MgGeN$_{2}$ (magnesium germanium nitride) (space group R3m), (11$\bar{2}$0) surface, 4.8 Å thick film
functional: LDA
IP: 5.33 eV

In$_{2}$SeS (space group P3m1), atomically thin sheet, 2-layer stack
functional: HSE06@PBE
IP: 6.16 eV